Computed values

Formula & Space group & Method & Shear modulus [GPa] & Young's modulus [GPa] \\
\hline
copper manganese telluride Cu$_{4}$MnTe$_{4}$ & C2/m & DFT-r2SCAN & 18 & 49 \\